Q: What does r2SCAN give for an O atom (bonded to 3 Ga; 3.03 Å from the defect) at an O vacancy with one H 2.5 Å away (charge -1; as H on metal; the missing O was bonded to 2 Ga and 1 Zn; the metals nearest to the vacant site are Ga at 1.4 Å, Zn at 1.6 Å, Ga at 2.9 Å, Ga at 3.4 Å and Zn at 3.4 Å) in amorphous InGaZnO_x (In/Ga/Zn molar ratio 2/3/1) (remark: not checked against measurements; a learned potential made the glass; metals trap two of the electrons, and in HSE06 such forms are almost never as stable as charge +1; without the cell's charged background, about 0.2 eV higher per unit of positive charge; with the core hole its sign may differ)?
A: The initial-state O 1s binding-energy shift (relative to its element's mean in the defect-free film) is -0.21 eV and the initial-state O 1s binding-energy shift (relative to the same atom without the defect) is -0.50 eV.

Task: estimate the r2SCAN result for an O atom (bonded to 2 In and 1 Ga; 3.79 Å from the defect) at an O vacancy holding one H (charge -1; as H on metal; the missing O was bonded to 2 In and 2 Ga; nearest metals In at 1.8 Å, Ga at 2.0 Å, In at 2.1 Å, Ga at 2.5 Å and Ga at 3.7 Å) in amorphous oxide of In and Ga in the atomic ratio 1:2 (remark: not checked against measurements; a learned potential made the glass; metals trap two of the electrons, and in HSE06 such forms are almost never as stable as charge +1; without the cell's charged background, about 0.2 eV higher per unit of positive charge; with the core hole its sign may differ).
Answer: initial-state O 1s binding-energy shift (relative to its element's mean in the defect-free film) -0.52 eV and initial-state O 1s binding-energy shift (relative to the same atom without the defect) -0.19 eV